{"formula": "FeMnP2", "sg": "Pmn21", "case": "+2.25% shear strain between [001] and [100]", "xc": "DFT-PBEsol", "electronic density of states near the Fermi level (within about 0.2 eV) [states/eV per atom]": 0.629, "degree of spin polarisation around E_F [%]": -50.23, "maximum local spin moment [Bohr magnetons]": 0.740, "total energy per atom referenced to zero strain [meV atom⁻¹]": 2.798, "τ [GPa]": 3.584}
{"formula": "B1 TeZn", "xc": "DFT-r2SCAN", "electronic density of states near the Fermi level (within about 0.2 eV) [states/eV per atom]": 0.432, "mean magnitude of the group velocity on the Fermi surface [10⁵ m/s]": 6.200}